First-principles data

## diamond cubic Si, Ga–Se defect pair (Ga_Si–Se_Si), charge 0, spin 1/2, about C3v symmetry, nucleus: Si with 4 Si at 2.35 to 2.36 Å, 3.86 Å from the atom with the most spin, mean of 3 alike
DD-PBE0 on HSE06 geometries results
remark: probably depends on the cell's size
Voronoi atomic spin population ρ: 0.008 electrons